DFT results

According to PBEsol on rescaled r2SCAN geometries, an unsupported (110) film with a thickness of 2.24 nm, made of W (space group Im3̄m, no. 229) (10-atomic-layer-thick film) (remark: this method missed its lab check on elements' work functions) has a work function of 4.89 eV.
At the DFT (PBEsol) level, wurtzite AlN with Ca on 16.7% of the cation sites and Zr on 16.7% of the cation sites ((0001) film at +3% biaxial strain, one quasi-random Al32Ca8Zr8N48 cell) (remark: not checked against measurements) shows a static permittivity perpendicular to c (at fixed strain) of 11.41 and a static permittivity along c (at fixed strain) of 15.59.
At the r2SCAN meta-GGA level, one oxygen atom captured by a single vacancy in Zr (space group P6₃/mmc, no. 194) (nearest neighbors of O: 5 Zr) shows a Bader charge of O of -1.45 e and a Bader volume of O of 11.8 Å³.
According to r2SCAN+rVV10//rev-vdW-DF2, the surface reaction HCN(ads) → CN(ads) + H(ads) on the Mo/N-terminated (001) plane of β-Mo₂N (remark: the same calculation in rev-vdW-DF2 missed its lab check) has an activation barrier from the adsorbed reactant of 0.23 eV and an energy of the transition state relative to the gas-phase reactant of -2.32 eV.
According to LAK ΔSCF on r2SCAN geometries, an O atom (neighbours Zn at 1.95 Å (which has 4 O), Zn at 1.96 Å (4 O), Zn at 2.00 Å (2 O), Zn at 2.24 Å (5 O); 3.77 Å from the defect) at an O vacancy holding one H (charge -1; as H on metal; the missing O was bonded to 4 Zn; nearest metals Zn at 1.8 Å, Zn at 1.9 Å, Zn at 2.2 Å, Zn at 2.8 Å and Zn at 3.4 Å) in amorphous In-Zn oxide (In:Zn = 1:5) (remark: not checked against measurements; a learned potential made the glass; it may ionize in a larger cell; metals trap two of the electrons, and in HSE06 such forms are almost never as stable as charge +1; without the cell's charged background, about 0.2 eV higher per unit of positive charge) has a core-level O 1s binding-energy shift (relative to its element's mean in the defect-free film) of -0.84 eV.
At the ωB97M-V/SMD//B3LYP-D4 with no outer waters level, [MoOF₃(OH)(H₂O)]⁻ in aqueous solution (distorted Oh, 2S+1 = 2) shows a spin population on Mo of 0.94.
According to HSE06 + Boltzmann transport with a constant mean free path, Hg₂Cd (space group I4/mmm, no. 139) (r²SCAN geometry) (remark: not checked against measurements; the lattice has imaginary phonons at 295 K in one or more functionals) has a transverse orbital magnetoresistance Δρ/ρ (averaged over three axes, with field times mean free path at 100 T nm) of 2.1 %, a transverse orbital magnetoresistance Δρ/ρ (averaged over three axes, with field times mean free path at 1000 T nm) of 44 %, a longitudinal orbital magnetoresistance Δρ/ρ (averaged over three axes, with field times mean free path at 100 T nm) of 1.5 % and a longitudinal orbital magnetoresistance Δρ/ρ (averaged over three axes, with field times mean free path at 1000 T nm) of 24 %.
According to HSE06 hybrid DFT, V_O + N near the interface of a-Al₂O₃ on a-In₃GaZn₂O₈ (in the amorphous In₃GaZn₂O₈, 0.6 Å away from interface 2) (remark: one site in one model; a metastable level; the glass itself may hold the carrier; includes a wider rearrangement of the stack; this method missed its lab check) has a transition level above valence band of amorphous In3GaZn2O8 (+3/+2) of 1.54 eV and a transition level above valence band of amorphous In3GaZn2O8 (+2/+1) of 1.35 eV.
According to r2SCAN+rVV10//PBE0-D3(BJ), the gas-phase reaction Ti(N(CH3)2)4 → Ti(CH3NCH2)(N(CH3)2)2 + HN(CH3)2 (remark: not checked against measurements) has a reaction enthalpy at 298 K of 213.4 kJ/mol.
According to DD-RSH-CAM, a Tiᵢ center in ferroelectric orthorhombic HfO₂ (remark: a lower state may be missing; this method missed its lab check on levels) has an emission width at 300 K (electron capture at charge +4) of 0.75 eV.
At the PBE0-D3(BJ)//ωB97X-D3(BJ) level, the gas-phase dissociative electron attachment e⁻ + SiI(NMe2) → SiI + NMe2⁻ (remark: not checked against measurements) shows a thermochemical threshold energy at 0 K of 3.37 eV.
According to r2SCAN+rVV10, the reaction SiCl2(g) → SiCl2* (addition to dangling bonds; the Si atom bridges the two sites) at the two atoms of one dimer (bare Ge and bare Ge) on otherwise H-terminated Si(001)-(2×1) (lateral cell area of 2.36 nm²) has a zero-point correction to the reaction energy (from the separated reactants to the product) of 0.07 eV.
At the scalar-relativistic r2SCAN level, the chromium–gallium neutral-atom pair in isolation (lowest-lying electronic state obtained) shows a highest occupied orbital energy (0.25 Å apart) of -6.13 eV, a highest occupied orbital energy (0.3 Å apart) of -5.21 eV, a highest occupied orbital energy (0.35 Å apart) of -5.42 eV, a highest occupied orbital energy (0.4 Å apart) of -5.31 eV, a highest occupied orbital energy (0.45 Å apart) of -5.24 eV and a highest occupied orbital energy (0.5 Å apart) of -4.19 eV.
According to LAK, Pd₃In (space group Pm3̄m, no. 221) (remark: not checked against measurements) has a product ρλ of resistivity and mean free path (constant mean free path) of 10.4 ×10⁻¹⁶ Ω m².
At the scalar-relativistic MP2 level, the carbon–copper neutral-atom pair in isolation (zero of energy at infinitely separated atoms, lowest electronic state obtained) (remark: not checked against measurements) shows an interaction energy (0.9 Å apart) of 34.12 eV, an interaction energy (1 Å apart) of 19.76 eV, an interaction energy (1.1 Å apart) of 10.78 eV, an interaction energy (1.2 Å apart) of 5.091 eV, an interaction energy (1.3 Å apart) of 1.638 eV and an interaction energy (1.4 Å apart) of -0.409 eV.
According to r2SCAN+rVV10, tetragonal-phase (P4mm) PbTiO₃(001) with SrO-terminated SrRuO₃(001) top and bottom contacts shorted together (ferroelectric thickness 17 cation layers, TiO₂ terminal planes, cubic perovskite SrRuO₃ contacts strained to match the film, ideally abrupt interfaces, one domain) (remark: the same calculation in HSE06 missed its lab check; sensitive to spin; carriers spilled into the film in r2SCAN+rVV10, so barriers and fields reflect a pinned band edge, not the interface) has an electron barrier (interface that the polarization points away from) of 1.47 eV, an electron barrier (interface that the polarization points toward) of 0.00 eV, a hole barrier (interface that the polarization points away from) of 0.46 eV and a hole barrier (interface that the polarization points toward) of 1.93 eV.
According to B3LYP-D4/C-PCM with no outer waters, aqueous C5H10NO2⁺ (singlet, protonated at amine N and carboxyl O; ligand, in any protonation state: L-prolinate) has a O-H bond length of the most positive H of 0.978 Å and a zero-point energy of 415.8 kJ/mol.
According to r2SCAN meta-GGA, the (Cl_C–Mg_Si) defect complex in 4H-SiC (4H polytype, charge -1, C1 symmetry, local vibrational mode: the only one, mostly of atoms other than the defect's Mg) (remark: may lie within the host's longitudinal optical band) has a share of the mode's kinetic energy (on a C 2.02 Å from the defect's Mg, the higher in share of 2 such) of 0.29 and a share of the mode's kinetic energy (on a C 2.02 Å from the defect's Mg, the lower in share of 2 such) of 0.19.
At the r2SCAN meta-GGA level, O at the Mo(110)/TiN(111) coincidence interface with Ti-terminated TiN (ground-state solute site, one solute per 0.98 nm² of interface, lattice-matched at 14:13 surface cells with a 0.8° twist, TiN strained by 0.2% and -2.7%) (remark: an idealized interface, with no sites tried inside the TiN) shows a shortest O-Ti distance from the solute of 1.99 Å, a shortest O-Mo distance from the solute of 2.07 Å, a Bader charge of the O solute of -1.36 e and a Voronoi volume of the O solute of 9.6 Å³.
At the DFT-LDA level, AlN in the flat-layer P6_3/mmc-type hexagonal structure (planarity imposed), 8.33% of cation sites occupied by Lu (epitaxially strained to the (0001) plane of the wurtzite phase at +3% biaxial strain, single Al₄₄Lu₄N₄₈ SQS) (remark: not checked against measurements) shows a lattice constant a of 3.234 Å and a lattice constant c of 4.280 Å.
According to PBEsol ΔSCF on r2SCAN geometries, the (Si_Ge–Hᵢ) defect complex in rutile GeO₂ (space group P4₂/mnm, no. 136) (charge +1, atom: Ge with 6 O at 1.83 to 2.02 Å, 2.4 Å from the defect) (remark: such values missed their lab check) has a core-level Ge 2p binding-energy shift (relative to the perfect crystal) of 0.52 eV.
At the r2SCAN molecular dynamics level, one impact of a neutral 15 eV Ar atom on fluorine-terminated silicon (100) in the 2×1 reconstruction (one F at each end of every dimer) (incident along the normal, on a line that passes 1.31 Å from Si 2.5 Å below the top and 0.63 Å from Si 3.9 Å below the top, slab at 0 K) (remark: not checked against measurements; one trajectory, not a mean) shows a kinetic energy of the reflected Ar of 3.07 eV, a share of its energy that the reflected Ar keeps of 20.5 %, an exit angle of the reflected Ar (from the normal) of 21 degrees and a scattering angle of the reflected Ar (from its incident direction) of 159 degrees.
According to HISS, an N dangling bond (backed by two Si) with O in place of the N near the interface of Si4O5N2 on Si(001) (3.7 Å into the amorphous Si4O5N2 from interface 2) (remark: one site in one model; shallow levels aren't counted) has a stable charge across the gap of Si of 0.00 e.
According to HSE06-D3(BJ)//r2SCAN+rVV10, MoO2Cl2 adsorbed on a full inhibitor layer of 2,2,6,6-tetramethyl-3,5-heptanedione (enol) (bound by Hthd + OH* → C11H19O2* + H2O; 1.4 per nm²) on a-SiO₂ (4.1 OH/nm²) (slab cell with a surface area of 1.45 nm²) (remark: not checked against measurements; one patch of a glass that a learned potential made; the reference layer relaxed to a lower form; the slab has a lower form) has a molecular adsorption energy (negative if bound) of -0.71 eV.
According to r2SCAN + SOC, Rh₃Te₈ (space group R3̄, no. 148) (r²SCAN geometry) (remark: without dispersion, so weakly bound layers or chains may lie too far apart) has a ballistic conductance per area (across the (0001) plane) of 0.101 ×10¹⁵ S/m², a ballistic conductance per area (across the (10-10) plane) of 0.227 ×10¹⁵ S/m², a ballistic conductance per area (across the (11-20) plane) of 0.226 ×10¹⁵ S/m² and a ballistic conductance per area (across the (10-11) plane) of 0.196 ×10¹⁵ S/m².
At the DD-RSH-CAM level, an As_N center in sinoite (Si₂ON₂) (remark: the carriers may be the host's own; a charge may not be stable; the host's gap may be too wide) shows a transition level above valence band (+3/+2) of 0.57 eV and a transition level below conduction band (+3/+2) of 7.54 eV.
At the dielectric-dependent range-separated hybrid r2SCAN level, Cr on W's site in free-standing monolayer 2H-WSe2 (remark: a charge is only barely stable) shows a most stable charge with Fermi level in mid gap of 0.00 e, a highest stable charge of 1 e and a lowest stable charge of -1 e.
According to harmonic transition-state theory on optB88-vdW//rev-vdW-DF2, the surface reaction C₂H₂(ads) + O(ads) → CHC(ads) + OH(ads) on Cu(111) (remark: the same calculation in rev-vdW-DF2 missed its lab check on barriers) has a log10 of the forward rate constant in s⁻¹ (200 °C, per site at unit coverages) of 2.5, a log10 of the forward rate constant in s⁻¹ (300 °C, per site at unit coverages) of 4.5, a log10 of the forward rate constant in s⁻¹ (400 °C, per site at unit coverages) of 5.9 and a log10 of the backward rate constant in s⁻¹ (300 °C, per site at unit coverages) of 4.1.
According to r2SCAN meta-GGA, an O atom (bonded to 3 Ga; 3.88 Å from the defect) at an O vacancy (charge +2; the missing O was bonded to 1 In and 2 Zn; nearest metals In at 2.2 Å, Zn at 2.4 Å, Zn at 2.5 Å, Ga at 2.7 Å and Ga at 2.8 Å) in amorphous InGaZnO₄ (remark: not checked against measurements; a learned potential made the glass; without the cell's charged background, about 0.2 eV higher per unit of positive charge; with the core hole its sign may differ) has an initial-state O 1s binding-energy shift (relative to its element's mean in the defect-free film) of 0.92 eV and an initial-state O 1s binding-energy shift (relative to the same atom without the defect) of 0.02 eV.
According to TASK, CaCu5-type LaCu5 (space group P6/mmm) (remark: not checked against measurements) has a Fermi surface area summed over both spins of 30.6 Å⁻², a mean Fermi velocity of 5.97 ×10⁵ m/s and a density of states at the Fermi level of 0.578 states/(eV atom).
At the B2GP-PLYP-D3(BJ)//ωB97X-D3(BJ) level, the gas-phase dissociative ionization e⁻ + CF3C≡CH → CF3CC + H⁺ + 2 e⁻ (parent molecule: 3,3,3-trifluoropropyne) (remark: this method's mean absolute error is over its lab check's limit) shows a thermochemical threshold energy at 0 K of 19.40 eV.
At the r2SCAN + defect scattering theory level, off-center N on the Si site in Ni₃Si (space group Pm3̄m, no. 221) (remark: not checked against measurements; another form has nearly the same energy) shows a residual resistivity in the dilute limit of 54.8 μΩ cm per at.%.